Formula, Symmetry, System, Functional, Remark, Surface energy [J/m²], measured
(120) V3Si2O8 surface, Cmce, -, r²SCAN, may be polar, 1.58, -
Sr-Cu-Ga compound SrCuGa, P213, (221) face, r2SCAN+rVV10, -, 1.07, -
BaLaMgRuO6, I-4, (110) surface, r²SCAN, may be polar, 1.30, -
(110) Mg2InSbN4 surface, Pmn21, -, r2SCAN+rVV10, -, 1.59, -
Ta3Sn, Pm-3n, (211) surface, r²SCAN, -, 2.04, -
AgMgGaTe3 (silver magnesium gallium telluride), I-42d, (106) face, r²SCAN, -, 0.36, -
(111) half-Heusler ZrCoSb surface, -, spin-unpolarized, r²SCAN, may be polar, 1.92, -
(0001) 2H-TaS2 surface, -, -, r2SCAN+D4, -, 0.14, -
Hf2ZrSi2, P4/mbm, (111) surface, r²SCAN, -, 2.14, -
(001) Ag8Hg4Ge3VO16 surface, Cm, -, r²SCAN, perhaps lowered by a distortion, 0.46, -
Cu2HgIn2S5 (copper mercury indium sulfide), C2221, (100) face, r2SCAN+rVV10, -, 0.44, -
(100) cubic Laves phase ScFe2 surface, -, -, r²SCAN, -, 2.01, -
(21-30) Hf5Ge3B surface, P63/mcm, -, r²SCAN, -, 1.93, -
Pb23ZnO24, Amm2, (001) surface, r2SCAN+rVV10, -, 0.19, -
(111) Pd surface, -, -, r²SCAN, -, 1.55, "Pd (fcc, Fm-3m): mean surface energy 2.1 J/m²"
TaNi2Se3 (tantalum nickel selenide), P21/m, (10-1) face, r2SCAN+rVV10, -, 0.19, -